Simulation summary

reaction Ru(tmm)(CO)3* → Ru(CH2C(CH)CH2)(CO)3* + H* on Ru(0001) precovered with 5.0 O per nm², 1.59 nm² cell, tmm: trimethylenemethane
functional: optB88-vdW//rev-vdW-DF2
remark: the same calculation in rev-vdW-DF2 missed its lab check on clean surfaces' barriers
forward activation barrier from the adsorbed reactant: 0.37 eV
transition-state energy referenced to the vapor-phase reactant: -2.00 eV
transition-state destabilization relative to the clean surface, both energies referenced to the gas (positive = less stable): 0.73 eV

CCCHCHCCO(ads) → CCHCHCC(ads) + CO(ads) on Mo(111)
functional: rev-vdW-DF2
remark: this method missed its lab check; the saddle has no imaginary mode on a rigid slab
forward activation barrier from the adsorbed reactant: 0.73 eV